First-principles data

Within DFT (r2SCAN), tetragonal SrMgTi2N4 in No. 99 (remark: doubtful) is found to have a CBM effective mass of 0.32 m₀.